{"formula": "Pd6Te5S", "sg": "R32", "xc": "SevenNet-0 (machine-learned potential)", "remark": "doubtful: it relaxed to a cell whose proportions differ from the given one's by over 8%", "formation energy [eV/atom]": -0.34}
{"formula": "Hf₃TaAl₂C₂", "sg": "P3̄m1", "case": "P-3m1 order with 17% unlike pairs", "xc": "PET-OMAD-S (machine-learned potential)", "bulk modulus [GPa]": 139}
{"formula": "Fe₅Si", "sg": "P6̄2m", "xc": "PBEsol+SOC", "density of states within about 0.2 eV of the Fermi level [states/eV per atom]": 1.147, "largest spin moment on one atom [μB]": 0.957, "largest orbital moment on one atom, in size [μB]": 0.028}
{"formula": "ZrMn₆GaPb₅", "sg": "P6̄m2", "xc": "PBEsol", "remark": "not the ground state", "density of states within about 0.4 eV of the Fermi level [states/eV per atom]": 0.627, "spin polarisation near the Fermi level [%]": -9.56, "shear modulus (Hill average) [GPa]": 62.52, "Young's modulus (Hill average) [GPa]": 157.4, "elastic constant C11 [GPa]": 221.9, "elastic constant C12 [GPa]": 71.08}
{"formula": "CdHg₂ZnTe₄", "sg": "I4̄", "case": "+0.8% biaxial strain in the (001) plane", "xc": "HSE06", "lattice constant a [Å]": 6.504, "lattice constant c [Å]": 12.79, "density [g/cm³]": 6.684, "mean distance to the nearest neighbour [Å]": 2.741, "shortest distance from Cd to its first shell of neighbours [Å]": 2.839, "longest distance from Cd to its first shell of neighbours [Å]": 2.839}
{"formula": "MnRhAsO", "sg": "Pmmn", "case": "spins 90° spiral", "xc": "PBEsol", "mean distance to the nearest neighbour [Å]": 2.205}
{"formula": "HfNi₃Si₄", "sg": "Pm", "xc": "SOGGA", "density of states within about 0.2 eV of the Fermi level [states/eV per atom]": 0.394}
{"formula": "Mo3GaC2", "sg": "P63/mmc", "xc": "HSE06", "bulk modulus [GPa]": 245}